Q: What does r2SCAN+rVV10 give for FrRbVS3 in C2/m?
A: The mean electron effective mass is 4.10 m_e.

Task: estimate the DFT (r2SCAN) result for ZnNbO3F in C2/m.
Answer: mean electron effective mass 3.00 m_e

Task: estimate the DFT (r2SCAN) result for Rb2Na3H5 in C2/m.
Answer: mean electron effective mass 0.58 m_e

Q: What does r2SCAN+U give for the aluminum vanadium oxide Al2VO5 in Cmcm?
A: The mean electron effective mass is 2.50 m_e.

Task: estimate the DFT (r2SCAN) result for AgZnScF6 in P-31c.
Answer: mean electron effective mass 0.59 m_e

Q: What does DFT (r2SCAN) give for the Y-Nb-Rh-Bi compound YNbRh2Bi2 in Pmn2_1?
A: The mean electron effective mass is 0.95 m_e.

Q: What does DFT (r2SCAN) give for the cesium rubidium lead fluoride CsRb2Pb2F7 in C2/m?
A: The mean electron effective mass is 0.77 m_e.

Q: What does DFT (r2SCAN) give for the cobalt manganese chromium sulfide CoMnCr4S8 in F-43m?
A: The mean electron effective mass is 1.40 m_e.

Task: estimate the r2SCAN+rVV10 result for the aluminum americium chloride Al2AmCl8 in P2/c.
Answer: mean electron effective mass 0.58 m_e

Q: What does r2SCAN+rVV10 give for the rubidium erbium protactinium sulfide Rb3Er3PaS8 in R-3m?
A: The mean electron effective mass is 0.77 m_e.

Task: estimate the DFT (r2SCAN) result for the lithium barium arsenide Li4BaAs2 in R-3m.
Answer: mean electron effective mass 0.46 m_e

Task: estimate the HSE06 with spin–orbit coupling result for Sb4SiTe7 in P-3m1.
Answer: mean electron effective mass 0.11 m_e

Q: What does DFT (r2SCAN) give for the iron arsenide FeAs4 in C222_1?
A: The mean electron effective mass is 1.10 m_e.

Q: What does r2SCAN+rVV10 give for C6H6NO6PZn in P2_1/m?
A: The mean electron effective mass is 13.00 m_e.

Task: estimate the DFT (r2SCAN) result for Nb4Pt5Ge5 in I-4.
Answer: mean electron effective mass 0.51 m_e

Task: estimate the r2SCAN+U result for V5W3O20 in P1.
Answer: mean electron effective mass 23.00 m_e